We ran DFT-r2SCAN on charge-compensated Al-doped tetragonal HfO<sub>2</sub> (P42/nmc) with Al on 6.25% of cation sites and vacancies on 1.56% of O sites (lattice-matched to the polar phase's (111) plane under 0% biaxial strain, own minimum-energy orientation, cation disorder from a single Hf<sub>30</sub>Al<sub>2</sub>O<sub>63</sub> SQS) (remark: the same calculation in r2SCAN+rVV10 missed its lab check; the tetragonal cell is distorted, and is tetragonal only on average) and found that its direction-averaged clamped-strain static permittivity is 29.5, its static ε^S<sub>33</sub> in the film frame, fourfold axis at ~55° to the film normal is 30.0, its smallest principal static relative permittivity, strain-clamped is 20.8, its intermediate principal clamped static permittivity ε^S is 31.6 and its largest principal static relative permittivity ε^S is 36.0. When Ba-doped monoclinic ZrO<sub>2</sub> (P21/c) with Ba on 9.38% of cation sites and charge-compensating vacancies on 4.69% of O sites (σ = 0, single SQS configuration, Zr<sub>29</sub>Ba<sub>3</sub>O<sub>61</sub>) is calculated with DFT-r2SCAN, the direction-averaged clamped-strain static permittivity is 21.2, the smallest principal static relative permittivity, strain-clamped is 17.8, the intermediate principal clamped static permittivity ε^S is 22.8 and the largest principal static relative permittivity ε^S is 23.1. We ran DFT-PBEsol on tetragonal (P42/nmc) HfO<sub>2</sub> doped with 9.38 at.% Si (cation basis) (σ = 0, single SQS configuration, Hf<sub>29</sub>Si<sub>3</sub>O<sub>64</sub>) (remark: the same calculation in r2SCAN+rVV10 missed its lab check; the tetragonal cell is distorted, and is tetragonal only on average) and found that its direction-averaged clamped-strain static permittivity is 31.8, its smallest principal static relative permittivity, strain-clamped is 18.8, its intermediate principal clamped static permittivity ε^S is 35.7 and its largest principal static relative permittivity ε^S is 40.7. We ran DFT-r2SCAN on Be-doped monoclinic ZrO<sub>2</sub> (P21/c) with Be on 6.25% of cation sites and charge-compensating vacancies on 3.12% of O sites (σ = 0, single SQS configuration, Zr<sub>30</sub>Be<sub>2</sub>O<sub>62</sub>) and found that its direction-averaged clamped-strain static permittivity is 18.6, its smallest principal static relative permittivity, strain-clamped is 16.0, its intermediate principal clamped static permittivity ε^S is 19.2 and its largest principal static relative permittivity ε^S is 20.6. We ran DFT (LDA) on Ca-doped monoclinic Hf<sub>0.5</sub>Zr<sub>0.5</sub>O<sub>2</sub> (P21/c) with Ca on 3.12% of cation sites and charge-compensating vacancies on 1.56% of O sites (lattice-matched to the polar phase's (001) plane under +3% biaxial strain, own minimum-energy orientation, cation disorder from a single Zr<sub>16</sub>Hf<sub>15</sub>CaO<sub>63</sub> SQS) (remark: not checked against measurements) and found that its direction-averaged clamped-strain static permittivity is 18.5, its static relative permittivity perpendicular to the film, strain fixed, long and twofold axes in-plane is 20.4, its one third of the trace of the optical dielectric tensor is 5.05, its smallest principal static relative permittivity, strain-clamped is 15.8, its intermediate principal clamped static permittivity ε^S is 19.4 and its largest principal static relative permittivity ε^S is 20.5. We ran DFT-HSE06 on the tetragonal P42/nmc phase of HfO<sub>2</sub> with Si on 3.12% of the cation sublattice and charge-uncompensated vacancies on 1.56% of the O sublattice (σ = 0, single SQS configuration, Hf<sub>31</sub>SiO<sub>63</sub>) (remark: the same calculation in r2SCAN+rVV10 missed its lab check; the tetragonal cell is distorted, and is tetragonal only on average; the cell is held, and may deform if free; linear only in small fields; functionals disagree widely) and found that its direction-averaged clamped-strain static permittivity is 29.5, its smallest principal static relative permittivity, strain-clamped is 18.3, its intermediate principal clamped static permittivity ε^S is 32.2 and its largest principal static relative permittivity ε^S is 38.0. We ran DFT-r2SCAN on monoclinic (P21/c) ZrO2 with Mo on 12.5% of the cation sites and compensating vacancies on 6.25% of the cation sites (stress-free, one quasi-random Zr26Mo4O64 cell) and found that its direction-averaged clamped-strain static permittivity is 21.7, its smallest principal static relative permittivity, strain-clamped is 17.9, its intermediate principal clamped static permittivity ε^S is 22.6 and its largest principal static relative permittivity ε^S is 24.7. We ran r2SCAN+rVV10 on t-phase (P42/nmc) Hf<sub>0.5</sub>Zr<sub>0.5</sub>O<sub>2</sub> with Y and Ti dopants on 12.5% and 6.25% of the cation sites and compensating vacancies on 3.12% of the O sublattice (σ = 0, single SQS configuration, Hf<sub>13</sub>Zr<sub>13</sub>Y<sub>4</sub>Ti<sub>2</sub>O<sub>62</sub>) (remark: this method missed its lab check; the tetragonal cell is distorted, and is tetragonal only on average) and found that its direction-averaged clamped-strain static permittivity is 34.1, its smallest principal static relative permittivity, strain-clamped is 21.6, its intermediate principal clamped static permittivity ε^S is 37.0 and its largest principal static relative permittivity ε^S is 43.8. When Ce-doped m-HfO<sub>2</sub> (P21/c), 6.25 cat% Ce (lattice-matched to the polar phase's (001) plane under -1% biaxial strain, own minimum-energy orientation, cation disorder from a single Hf<sub>30</sub>Ce<sub>2</sub>O<sub>64</sub> SQS) is calculated with DFT (LDA) (remark: not checked against measurements), the direction-averaged clamped-strain static permittivity is 17.9, the static permittivity normal to the film at fixed strain, with its long axis along the film's normal and its twofold axis in the film's plane is 15.2, the one third of the trace of the optical dielectric tensor is 5.17, the smallest principal static relative permittivity, strain-clamped is 15.0, the intermediate principal clamped static permittivity ε^S is 18.7 and the largest principal static relative permittivity ε^S is 20.0. We ran DFT (LDA) on Al-doped monoclinic ZrO<sub>2</sub> (P21/c) with Al on 6.25% of cation sites and charge-compensating vacancies on 1.56% of O sites (lattice-matched to the polar phase's (001) plane under +1% biaxial strain, own minimum-energy orientation, cation disorder from a single Zr<sub>30</sub>Al<sub>2</sub>O<sub>63</sub> SQS) (remark: not checked against measurements) and found that its direction-averaged clamped-strain static permittivity is 18.6, its static relative permittivity perpendicular to the film, strain fixed, long and twofold axes in-plane is 21.4, its one third of the trace of the optical dielectric tensor is 5.15, its smallest principal static relative permittivity, strain-clamped is 15.7, its intermediate principal clamped static permittivity ε^S is 18.6 and its largest principal static relative permittivity ε^S is 21.4. We ran DFT (LDA) on Pca2₁ HfO<sub>2</sub> with 6.25% Si on the cation sites ((001) film, biaxial strain ε = +1%, one quasi-random cation arrangement in a Hf<sub>30</sub>Si<sub>2</sub>O<sub>64</sub> cell) (remark: not checked against measurements) and found that its direction-averaged clamped-strain static permittivity is 23.8, its low-frequency dielectric constant along the growth direction at constant strain is 25.0, its one third of the trace of the optical dielectric tensor is 5.04, its static dielectric tensor component ε<sub>11</sub> at fixed strain, with 1 along the long axis a is 19.1, its ε<sub>22</sub>(0), electronic plus ionic, at fixed strain is 27.3 and its static dielectric constant along the polar c axis at fixed strain is 25.0. When TiO<sub>2</sub> in the rutile structure with Ti partially replaced by Y and W (2 and 1, respectively, in 8 formula units) (clamped single-domain crystal at 0 K, lowest-energy atomic arrangement found, optimized at zero stress, space group Imm2, referred to ideal rutile axes a ≤ b) is calculated with DFT (LDA) (remark: the same calculation in r2SCAN+rVV10 missed its lab check; the cell is polar, so this may be a frozen ferroelectric's response; undoped rutile TiO2 comes out much too soft), the mean static relative permittivity is 45.2, the static dielectric constant along a is 44.4, the static dielectric constant along b is 44.4 and the static dielectric constant along c is 46.9.